1. YHfCu4 [P4/mmm, #123]: DFT-PBEsol bulk modulus B 117 GPa
2. Ta2Si [Pnma, #62], Co_Ta defect (10-fold site), 1/16 substitution: DFT-PBEsol substitution energy 0.91 eV
3. Sn2Pt2S3Se5 [P3m1, #156], neutral V_Pt defect (next to 6 Se), calculated in a cell of 48 atoms: rVV10 DOS within ~0.4 eV of EF 0.277 states/eV per atom
4. Nb5V [C2/m, #12], Ta_Nb defect (site 3 of 3), 1/20 substitution: DFT-PBEsol DOS within ~0.4 eV of EF 1.433 states/eV per atom
5. VMo2 [P21/m], (001) surface, 14.9 Å film: DFT-r2SCAN DOS within ~0.2 eV of EF 0.654 states/eV per atom
6. SrPbCuO3 [C2/c, #15]: DFT-PBEsol DOS within ~0.4 eV of EF 0.153 states/eV per atom, highest zone-center phonon frequency of the computed cell 506.9 cm^-1
7. InGaAl3P5 [P1, #1], Ge_Al defect (site 2 of 3), 1/12 substitution: DFT (LDA) (remark: doubtful: it includes the strain energy of another functional's geometry) substitution energy 1.97 eV
8. ZrSn3O8 [Immm]: r2SCAN+rVV10 (remark: doubtful: it includes the strain energy of another functional's geometry) E_mix (ref. SnO2 and ZrO2, both P42/mnm) 22.08 meV atom⁻¹
9. Hf4TaN4 [I4/m], (001) surface, 9.1 Å film: DFT-PBEsol WF 3.03 eV
10. IrCoZn6 [Pmm2, #25], Ga_Zn defect (site 1 of 4), 1/24 substitution: AM05 DOS within ~0.4 eV of EF 0.439 states/eV per atom
11. CaSn2Te3 [P-3m1, #164]: r2SCAN+rVV10 mean atomic volume 32.2 Å³ per atom
12. PtSbAs [P2_13, #198]: MN15-L median optical excitation energy 2.308 eV